When L12 MnNi<sub>3</sub> in Pm-3m, No. 221 (ε_[110] = +2%, uniaxial) is calculated with HSE06 hybrid DFT, the density of states within about 0.2 eV of the Fermi level is 0.321 states/eV per atom, the spin polarisation near the Fermi level is -25.21 %, the largest spin moment on one atom is 3.958 μB, the energy relative to the unstrained cell is 2.391 meV/atom and the uniaxial stress, positive in tension is 3.371 GPa. In experiments on unstrained MnNi3 (Pm-3m), the ordered moment is 3.18 μB (for Mn, ordered alloy, average Mn moment).
When Zr3FeRh2 in P4/mmm is calculated with TM, the density of states within about 0.2 eV of the Fermi level is 0.828 states/eV per atom, the spin polarisation near the Fermi level is 18.52 % and the largest spin moment on one atom is 1.293 μB.
We ran optB86b-vdW+U on Ca<sub>2</sub>CuO<sub>2</sub>F<sub>2</sub> in I4/mmm, No. 139 and found that its density of states within about 0.2 eV of the Fermi level is 0.102 states/eV per atom.
We ran DFT (PBEsol) on CsCl-type PdAl (+2.4% (001) biaxial strain) and found that its density of states within about 0.2 eV of the Fermi level is 0.325 states/eV per atom and its mean Fermi velocity is 10.19 10⁵ m/s.
When ordered In<sub>0.25</sub>Ga<sub>0.75</sub>As<sub>0.25</sub>Sb<sub>0.75</sub> in Cm, No. 8 (under 6 GPa) is calculated with vdW-DF-cx, the density of states within about 0.2 eV of the Fermi level is 0.365 states/eV per atom.
When anti-ThCr2Si2-type Gd<sub>2</sub>BiO<sub>2</sub> (+2% biaxial strain parallel to (001), zero out-of-plane strain) is calculated with HSE06 hybrid DFT, the density of states within about 0.2 eV of the Fermi level is 0.112 states/eV per atom, the spin polarisation near the Fermi level is -1.71 %, the largest spin moment on one atom is 6.939 μB, the energy relative to the unstrained cell is 10.10 meV/atom and the mean in-plane stress, positive in tension is 3.692 GPa.
When Sc<sub>3</sub>Ag<sub>2</sub>Zn in P4/mmm, No. 123 is calculated with DFT-LDA, the density of states within about 0.2 eV of the Fermi level is 0.854 states/eV per atom.
We ran DFT (PBEsol) on Sc<sub>4</sub>MgAg in P4/mmm, No. 123 and found that its density of states within about 0.2 eV of the Fermi level is 1.899 states/eV per atom, its shear modulus (Hill average) is 24.47 GPa, its Young's modulus (Hill average) is 64.48 GPa, its elastic constant C11 is 86.13 GPa, its elastic constant C12 is 33.77 GPa and its elastic constant C13 is 55.10 GPa.